Formula	Space group	Case	Theory	Remark	Result
V_O–N pair near the monoclinic HfO2(001)/amorphous SiO2 heterointerface	-	5.9 Å inside the m-HfO2 layer, measured from interface 1	DFT-HSE06	one site in one model	net magnetic moment (spin only) in charge state +5 0.00 Bohr magnetons; d(N–O), shortest bond of the N atom, q = +5 1.213 Å; q_IAO(N), charge state +5 0.34 e
amorphous In-Ga-Zn-O (In:Ga:Zn = 10:1:1)	-	O atom (bonded to 4 In; 3.60 Å from the defect) at an O vacancy (charge 0; the missing O was bonded to 4 In; nearest metals In at 1.5 Å, In at 1.9 Å, In at 2.4 Å, In at 2.6 Å and In at 3.7 Å)	DFT-r2SCAN	such values missed their lab check; a learned potential made the glass; includes a lasting rearrangement of the glass	¹⁷O NMR quadrupolar coupling parameter C_Q 2.13 MHz; asymmetry parameter of the nuclear quadrupole interaction 0.62
pristine (111) facet of Au	-	ordered monolayer of the sulfonic acid C4H10O3S (R-SO3H → RSO3* + ½ H2, R = butyl), molecules packed at 4.58 per nm², 1 to a cell	optB88-vdW on rev-vdW-DF2 geometries	not checked against measurements; without the herringbone reconstruction	grafting energy per molecule from the vapour onto the ungrafted surface (favourable when negative) -0.63 eV
initially bare Cu(111), then modified (added I: 1.5 per nm²)	-	recoil ejection of I from the surface, kick along the outward normal to the I atom, which has 3 I-Cu bonds to the surface and is outermost, 0.66 nm² cell at 0 K	r2SCAN molecular dynamics	this method missed its lab check on differences between elements' cohesive energies; from the kinematics of one elastic head-on hit from behind, so not a sputtering threshold	minimum He ion energy needed to transfer the threshold recoil energy 25.8 eV; minimum Ne ion energy needed to transfer the threshold recoil energy 6.47 eV; minimum Ar ion energy needed to transfer the threshold recoil energy 4.21 eV; minimum Kr ion energy needed to transfer the threshold recoil energy 3.20 eV; minimum Xe ion energy needed to transfer the threshold recoil energy 3.06 eV; threshold incident electron energy E_th for knock-on ejection 154 keV
Si(100)-(2×1):H with one H bonded to each Si of every dimer	-	band of the skeletal bend at C bonded to three C and Ru (the higher in wavenumber of 2 such; 2 modes per cell) at the reacting site after the step Si-H* + Ru(EtCp)(dmpd) → Si-Ru(EtCp)* + Hdmpd (dmpd = 2,4-dimethylpentadienyl), cell covering 1.2 square nanometres	r2SCAN+rVV10	the product may have lower forms	relative weight of the specified vibration in the band 32 %
amorphous In-Ga-Zn-O (In:Ga:Zn = 2:1:1)	-	Ga atom (with a share of the trapped electrons; neighbours O at 1.86, 1.91 and 1.91 Å; nearest metal Ga at 2.41 Å; 1.0 Å from the defect) at an O vacancy with one H 2.2 Å away (charge -1; as H on metal; the missing O was bonded to 1 In and 2 Ga; the metals nearest to the vacant site are Ga at 1.0 Å, Ga at 1.8 Å, In at 2.7 Å, In at 3.0 Å and Zn at 3.4 Å)	HSE06 on r2SCAN geometries	such values missed their lab check; a learned potential made the glass; metals trap two of the electrons, and in HSE06 such forms are almost never as stable as charge +1; the sign means little, as η is near 1	C_Q (e²qQ/h) of ⁷¹Ga -27.8 MHz; asymmetry parameter of the nuclear quadrupole interaction 0.99
amorphous indium-gallium oxide (3:1 In:Ga)	-	O atom (bonded to 4 In; 2.83 Å from the defect) at an O vacancy (charge 0; the missing O was bonded to 3 In and 1 Ga; nearest metals In at 1.8 Å, In at 2.0 Å, Ga at 2.1 Å, In at 2.7 Å and Ga at 3.7 Å)	LAK on r2SCAN geometries	such values missed their lab check; a learned potential made the glass; it may ionize in a larger cell	¹⁷O NMR quadrupolar coupling parameter C_Q 2.61 MHz
isolated ZnO(10-10) slab of 6 cation planes built from the P6_3mc wurtzite phase	-	2×1, bare film, 2 substitutional N on O sites and 1 O vacancy in each 34 Å² cell, dopants in the surface-most cation layer	r2SCAN+rVV10	not checked against measurements	reaction energy for N doping by NH3 with H2O given off 2.205 eV per N; dopant-induced shift in the vacuum-level step ΔE_vac (dopant side minus far side) -0.57 eV
reaction Al(EtCp)(CH3)2* → Al(EtCp)(CH3)* + CH3* on Al/Ru-terminated RuAl(110)	-	-	RPBE//rev-vdW-DF2	this method puts whole depositions too far uphill; an adsorbate's ring lies on the surface, and has nearly left its metal	surface reaction energy ΔE, each adsorbate in its own cell -0.24 eV
amorphous indium-gallium oxide (2:1 In:Ga)	-	In atom (with a share of the trapped electrons; neighbours O at 2.07, 2.19, 2.25 and 2.28 Å; nearest metal Ga at 2.68 Å; 1.69 Å from the defect) at an O vacancy (charge 0; the missing O was bonded to 2 In and 2 Ga; nearest metals In at 1.7 Å, Ga at 1.7 Å, In at 2.1 Å, Ga at 2.9 Å and Ga at 3.6 Å)	HSE06 on r2SCAN geometries	such values missed their lab check, which had only other elements; a learned potential made the glass; includes a lasting rearrangement of the glass	¹¹⁵In NQCC (C_Q) -305 MHz; asymmetry parameter of the nuclear quadrupole interaction 0.20
parallel-stacked bilayer CdBr2 (AbC AbC)	-	stacking listed bottom to top, anions in uppercase	optB86b-vdW	not checked against measurements	valence band maximum with respect to the top-surface vacuum level -7.264 eV; CB edge position vs. top vacuum level -4.302 eV
4H-silicon carbide	-	pair made of S replacing C and interstitial N, at the h site of C, total magnetic moment 1 μ_B for q = 0 and 0 μ_B for q = -1, metastable configuration for q = 0	DD-r2SCAN	one charge is never the lowest (negative U); such values missed their lab check	PL FWHM (0 K, electron capture, initial charge 0) 0.52 eV; emission linewidth at 0 K for hole capture by the -1 charge state 0.39 eV
pristine (111) facet of Ag	-	ordered monolayer of the sulfonic acid C18H38O3S (R-SO3H → RSO3* + ½ H2, R = octadecyl), molecules packed at 3.97 per nm², 2 to a cell	BEEF-vdW on rev-vdW-DF2 geometries	not checked against measurements	grafting energy per molecule from the vapour onto the ungrafted surface (favourable when negative) -1.54 eV; surface work function prior to functionalisation 4.67 eV
SiO2(101) (α-cristobalite, 4.9 single silanols/nm²)	-	band of the Si-O stretch of OH bonded to Si (mixed with the bend of OH bonded to Si; motion of the slab's own bonds; the higher in wavenumber of 2 such; 2 modes per cell) at the reacting site before the step O-SiMe3* + AlMe2(OiPr) → O-AlMe(OiPr)* + SiMe4 (earlier: SiMe3(NMe2) binds at O-H and loses NMe2 as HNMe2), cell covering 1.6 square nanometres	DFT-PBEsol	not checked against measurements	infrared intensity per cell for polarization perpendicular to the surface 3.4 km/mol
the reaction MoO2Cl2* → MoOCl2* + O* on Mo(110) precovered with 3.6 C2H5 per nm²	-	1.12 nm² cell	harmonic transition-state theory on r2SCAN+rVV10//rev-vdW-DF2	the same calculation in rev-vdW-DF2 missed its lab check on clean surfaces' barriers; the layer rearranges into a higher form than its reference, and a lower one may exist; may be too fast, as any rise to the separated fragments isn't counted	log10 of the unblocked reaction probability per gas-surface encounter at 300 °C (no blocking by the layer) 0.0
Si2N2O (disilicon dinitride oxide)	Cmc2_1, orthorhombic	pair made of Al replacing Si and an O antisite on the N site, charge +1, spin 1/2, about C1 symmetry, nucleus: Si with 1 O at 1.61 Å and 3 N at 1.70 to 1.78 Å, 1.78 Å from the atom with the most spin	DD-PBE0 on HSE06 geometries	-	spin density integrated over the atom's Voronoi cell -0.003 electrons